{"formula": "orthorhombic Pb2SbNbO6", "sg": "Pmm2, no. 25", "xc": "r²SCAN", "atomic volume [A^3/atom]": 16.6}